Computed values

PBE predicts that Hf3N2 (No. 160) has a volume of 14 Å³/atom.
LDA predicts that a sheet of MoTe2 (-2.4% biaxial strain in its plane) has an ionization energy of 5.0 eV.
PBEsol predicts that SnGeSiN4 (No. 8) has a volume of 10 Å³/atom.
PBE+D3(BJ) gives GaSbSe2Te (No. 160) a volume of 25 Å³/atom.
r2SCAN predicts that Lu4AlNbO10 (No. 9) (-3.6% (100) biaxial strain, out-of-plane dimension fixed) (remark: doubtful) has a mean electron mass of 5.16 m_e.
r2SCAN gives ordered InP0.375As0.625 (No. 38) (ordered, space group Amm2, 42% unlike pairs) a volume of 27 Å³/atom.
PBE predicts that La4Y2O9 (No. 146) (-0.5% equibiaxial strain in (0001)) has a hole mass (harmonic mean over directions) of 2.348 m_e.
r2SCAN gives AlBAs2 (No. 24) (uniaxial strain ε = -1% along [001]) a mean electron mass of 0.35 m_e.